Simulation summary

| Formula | Space group | System | Method | Remark | Result | lab value |
|---|---|---|---|---|---|---|
| Co4GaGe3 | R3 | - | RPBE | on (11−20) | RPBE electric double-layer capacitance 14.8 μF/cm²; zero-charge potential calculated with the RPBE functional 0.02 V | - |
| indium antimonide-I | - | spin-unpolarized | r2SCAN+rVV10 | - | computed minimum direct band gap 0.11 eV | InSb (cubic, F-43m): band gap 0.18 eV (300 K) |